DFT results

| compound | symmetry | system | method | remark | result |
|---|---|---|---|---|---|
| hexagonal GaTe | P63/mmc | at 600 K | r2SCAN+rVV10 | - | cubic forces at classical thermal displacements percent of harmonic 25; four phonon percent of heat carrying phonons scattering 23; tunnelling percent of conductivity 1 |
| gallium(III) telluride | I4₁md, #109 | T = 600 K | r2SCAN+rVV10 | - | lattice thermal conductivity within one 100 nm grain (a) 0.54 W/(m K); lattice thermal conductivity within one 100 nm grain (b) 0.54 W/(m K); lattice thermal conductivity within one 100 nm grain (c) 0.41 W/(m K) |
| Na₅Er₄Si₄O₁₆F | I4̄, #82 | - | r2SCAN meta-GGA | - | highest polar longitudinal frequency 1041 cm-1 |
| lithium lutetium fluoride | I4₁/a, #88 | - | r2SCAN meta-GGA | - | mean phonon frequency (Li) 409 cm-1; mean phonon frequency (Lu) 141 cm-1; mean phonon frequency (F) 300 cm-1 |
| Sc₃NiPt₂In₃ | P6̄2m, #189 | - | PBEsol with spin–orbit coupling | - | resistivity rise at 300 K 0.35 % per K; resistivity at 77 K 8.3 μΩ cm; resistivity of 8nm wire along best of three axes at 300 K 29 μΩ cm; current weighted mean free path at 300 K 4.1 nm; Drude lifetime at 300 K 8.4 fs; electronic thermal conductivity by Wiedemann Franz at 300 K 16 W/(m K) |
| BaAgAs | P6₃/mmc, #194 | - | r2SCAN+rVV10 | - | isochoric specific heat at 298 K 0.228 J/(g K) |
| Rh₂Se₃ | Pbcn, #60 | - | r2SCAN with spin–orbit coupling | The undoped crystal's own electrons and holes change the coefficient by 10 μV/K or more up to 10²⁰ per cm³ at 300 K, up to 10²⁰ at 600 K and up to 10²¹ at 900 K, and the second set's often at heavier doping and lower temperature too. Those values, of which some even have their sign reversed, hang on the overlap, and on giving electrons and holes the same relaxation time. r2SCAN can close a real gap. HSE06 gives these bands a gap of 0.20 eV | undoped conductivity over relaxation time (300 K) 7.7 ×10¹⁸ per Ω m s; undoped conductivity over relaxation time (600 K) 10 ×10¹⁸ per Ω m s; undoped conductivity over relaxation time (900 K) 15 ×10¹⁸ per Ω m s |
| Y₃MgAlS₇ | P6₃, #173 | T = 300 K | r2SCAN meta-GGA | - | frequency below which heat is carried in 100 nm grains (50%) 52 cm-1; frequency below which heat is carried in 100 nm grains (90%) 191 cm-1 |